Calculated properties

PET-OMat-S (machine-learned potential) predicts that Mn<sub>Hf</sub> in HfPt<sub>3</sub>Pd<sub>4</sub> (C2/m) (site fraction 1/4) has a substitution energy E<sub>sub</sub> of 3.1 eV.

r2SCAN gives NiBiTe (11-20) (P3m1) (16.0 Å thick) a density of states N(E) averaged over approximately E<sub>F</sub> ± 0.2 eV of 0.433 states/eV per atom.

HSE06 gives Ru<sub>Ir</sub> in Ca<sub>4</sub>Ir (I4<sub>1</sub>/amd) (site fraction 1/6) a density of states N(E) averaged over approximately E<sub>F</sub> ± 0.4 eV of 0.481 states/eV per atom.

r2SCAN predicts that the (010) surface of HPbOI (Pnma) (4.2 Å film) has an E<sub>vac</sub> − E<sub>CBM</sub> of 2.5 eV.

r2SCAN gives Ca<sub>6</sub>Zn<sub>5</sub>Ga (010) (Cmmm) (7.6 Å thick) (remark: doubtful) a density of states N(E) averaged over approximately E<sub>F</sub> ± 0.2 eV of 0.795 states/eV per atom.

vdW-DF-cx predicts that Sb<sub>Sn</sub> (site 3 of 3) in AuCuSn<sub>2</sub> (P-1) (site fraction 1/12) (remark: doubtful: it includes the strain energy of another functional's geometry) has a substitution energy E<sub>sub</sub> of 0.3 eV.

MACE-MPA-0 (machine-learned potential) predicts that Ni<sub>5</sub>Cu<sub>4</sub> (I4/mmm) has a G<sub>H</sub> of 68.86 GPa, an aggregate Young's modulus Y (VRH) of 180.9 GPa, a second-order elastic constant C<sub>11</sub> of 281.0 GPa, a second-order elastic constant C<sub>12</sub> of 68.49 GPa, a second-order elastic constant C<sub>13</sub> of 138.7 GPa and a second-order elastic constant C<sub>33</sub> of 202.5 GPa.

SOGGA11 gives neutral v<sub>Zn</sub> in CaZn (Cmcm) (24 atoms per supercell) a density of states N(E) averaged over approximately E<sub>F</sub> ± 0.4 eV of 0.794 states/eV per atom.

r2SCAN+SOC predicts that CsTlTe (P3m1) has a formation energy of -0.8 eV/atom.

PBEsol gives Pd<sub>2</sub>In<sub>3</sub> (100) (P4/mbm) (3.6 Å thick) (remark: doubtful) a density of states N(E) averaged over approximately E<sub>F</sub> ± 0.2 eV of 0.596 states/eV per atom.

SevenNet-0 (machine-learned potential) predicts that ScZrRu2 (Fm-3m) has a V/N of 17 A^3/atom.

HISS predicts that PtNi<sub>6</sub>Zn<sub>2</sub> (100) (C2/m) (11.3 Å thick) has a density of states N(E) averaged over approximately E<sub>F</sub> ± 0.2 eV of 0.223 states/eV per atom, a spin polarization P close to the Fermi level of 4.88 % and a largest atomic spin magnetic moment of 1.000 μ_B.

r2SCAN predicts that Cl<sub>S</sub> in Cu<sub>2</sub>Al<sub>2</sub>STe<sub>3</sub> (C2) (site fraction 1/4) has a substitution energy E<sub>sub</sub> of 1.9 eV.

PBEsol gives Sn<sub>Bi</sub> (site 2 of 2) in barium bismuth oxide (P-1) (site fraction 1/6) a cell parameter a of 6.075 Å, a lattice parameter b of 6.079 Å, a c-axis lattice parameter of 6.095 Å, an average of the 6 shortest interatomic distances from the doping site of 2.091 Å and a ΔV/V (per-atom volumes) of -2.255 %.

r2SCAN predicts that Cl<sub>O</sub> (site 3 of 3) in NaFeSe<sub>2</sub>O<sub>8</sub> (C2/m) (site fraction 1/24) has a cell spin magnetic moment of 14 μ_B and a largest atomic spin magnetic moment of 3.941 μ_B.

PBEsol predicts that the (010) surface of Sr2Cu (C2/m) (8.6 Å film) has a surface energy per unit area of 0.6 J m⁻².

M05-2X predicts that Zn<sub>8</sub>S<sub>7</sub>Se (P-4m2) has a calculated largest energy gap near the Fermi level of 5.401 eV and a calculated energy separation between the highest filled and lowest empty states of 5.401 eV.

SevenNet-l3i5 (machine-learned potential) predicts that USbS (100) (P4/nmm) (4.0 Å thick) has a surface energy per unit area of 0.6 J m⁻².

LDA gives the (0001) surface of Co2GaGe2 (P-3m1) (14.1 Å film) an electron work function of 4.7 eV.

PBEsol gives neutral Va<sub>V</sub> in VMo<sub>2</sub>CrN<sub>4</sub> (P3m1) (32-site supercell, all Δμ = 0 relative to the elemental phases) (remark: doubtful: the cells may differ in a second way, such as a distortion that only some of them made, so their differences needn't come from the stated change) a formation enthalpy of 4.3 eV.

PBEsol gives Ca2PtAu (P4/mmm) a formation energy of -0.8 eV/atom.

HSE06 gives V<sub>3</sub>CrSe<sub>8</sub> (R-3m) (remark: doubtful: it includes the strain energy of another functional's geometry) a formation energy of -0.8 eV/atom.

PBEsol gives Nb<sub>Hf</sub> in Hf<sub>3</sub>Zn<sub>3</sub>N (Fd-3m) (site fraction 1/12) a density of states N(E) averaged over approximately E<sub>F</sub> ± 0.4 eV of 0.573 states/eV per atom.

r2SCAN+SOC gives Ru<sub>3</sub>Pt<sub>2</sub>Ag (010) (Cm) (8.1 Å thick) a density of states N(E) averaged over approximately E<sub>F</sub> ± 0.2 eV of 1.260 states/eV per atom.